Computed values

LDA gives the perovskite polymorph of NaNbO3 (fully relaxed, R3c, pseudocubic setting, a ≤ b ≤ c) (remark: this method missed its lab check; functionals give different space groups) a lattice constant a of 3.865 Å, a cell length b of 3.865 Å, a c lattice parameter of 3.865 Å and a volume per f.u. of 57.70 Å3. GGA-PBEsol predicts that diffusion of the Ge interstitial or interstitialcy along the Σ5 (210)[001] symmetric tilt grain boundary in diamond-cubic Si (net charge 0 e) (remark: not checked against measurements) has a diffusion barrier along [001] of 0.67 eV, a diffusion barrier along [1-20] of 0.93 eV, a migration barrier along the easiest direction, referenced to bulk of 0.17 eV and a migration barrier in the easiest direction minus the bulk's, plus the segregation energy of -1.11 eV. r²SCAN gives a substitutional nitrogen impurity (N_O) in amorphous In-Ga-Zn-O of composition In:Ga:Zn = 2:2:1 (for EF at the conduction band minimum and ½N2 and ½O2 reservoirs, at the oxygen site formerly bound to indium at 2.04, 2.06 and 2.07 Å) (remark: a learned potential made the glass; not checked against measurements, and a related check on crystals missed; a single hole may be bound too weakly; one site in one model) an E_form, charge state 0 of 4.83 eV. RPBE//r2SCAN+rVV10 gives the reaction Si(nBu)(OH)3 → C4H11O3Si* + H* (by O-H scission; Si(nBu)(OH)3 = butyltrihydroxysilane) on bare Cu(111) surface (0.88 nm² supercell) (remark: not checked against measurements) a final-state energy with products adsorbed, relative to reactants at infinite separation of 0.79 eV. r2SCAN+rVV10 gives a freestanding (111)-oriented monoclinic ZrO2 (P21/c) thin film with a thickness of 5 cation layers (6 H2O adsorbed on each surface per 49 Å² cell) (remark: not checked against measurements) a relative change in interlayer spacing from the bulk value for cation layers 1 and 2 (layer 1 at the surface, mean of the two faces) of 0.1 % and a relative change in interlayer spacing from the bulk value for cation layers 2 and 3 (layer 1 at the surface, mean of the two faces) of 0.4 %. r2SCAN+rVV10 gives an isolated Ga atom on unsupported graphene with a divacancy whose rim has 4 C sites occupied by N (as adsorbed, periodic sheet model with 70 atoms) a work function Φ from the vacuum level on the atom's side of 3.60 eV. scalar-relativistic r2SCAN gives the tin–thallium neutral-atom pair in isolation (for the lowest-energy unrestricted determinant found) a net number of unpaired electrons at 0.4 Å of 1, a net number of unpaired electrons at 0.45 Å of 1, a net number of unpaired electrons at 0.5 Å of 1, a net number of unpaired electrons at 0.7 Å of 1, a net number of unpaired electrons at 0.8 Å of 1 and a net number of unpaired electrons at 0.9 Å of 1. BEEF-vdW on rescaled rev-vdW-DF2 geometries gives W replacing one Si atom at a depth of 3.1 Å in Ni-terminated δ-Ni2Si(100) (shortest axis b, longest axis c) (remark: the same calculation in rev-vdW-DF2 missed its lab check on pure metals; the clean slab may be magnetic) a W-for-Si substitution energy vs. solid tungsten and silicon of 2.82 eV.